Simulation summary

formula; symmetry; method; net magnetization [μ_B/atom]
EuB2; P6/mmm, hexagonal; r²SCAN; 2.35